Simulation summary

hydroxylated (001) surface of monoclinic HfO2 with 7.6 bridging OH groups per nm², surface O atom (bonded to 2 Hf, and to C of the adsorbate; accepting an H bond from O; 0.1 Å below the adsorbate-free surface's top heavy atom) beside intact adsorbed hexafluoroacetylacetone (enol), coverage 0.95 per nm²; r2SCAN+rVV10 (remark: at best metastable, as a reacted form is lower); minimum O–Hf bond length 2.13 Å; largest bonded O–Hf distance 2.25 Å; d(O–C_ads) 1.42 Å; H-to-acceptor distance in the hydrogen bond received from oxygen 2.28 Å